DFT results

TlNaSe₂S (space group Cm) | SG4 | electron band mass: 0.26 m₀
SrSc₂S₄ (strontium scandium sulfide) (space group I422) | r2SCAN+D3(BJ)-ATM | electron band mass: 0.87 m₀
Mg2HgZnSe4 (space group P3m1) | r2SCAN | electron band mass: 0.13 m₀
TiSrP₂O₈ (space group P3̄) | HSE06 | electron band mass: 2.14 m₀
ScIn3O6 (space group P-6m2) | r2SCAN | electron band mass: 0.25 m₀
YScF₆ (yttrium scandium fluoride) (space group Fm3̄m) | PBEsol (remark: doubtful) | electron band mass: 1.90 m₀
ordered Si₀.₇₅Ge₀.₂₅S₁.₅Se₀.₅ (space group P1) | r2SCAN+D3(BJ) | electron band mass: 0.97 m₀
ordered NaBa₀.₅Sr₀.₅Sb (space group P4̄m2) | N12 | electron band mass: 0.18 m₀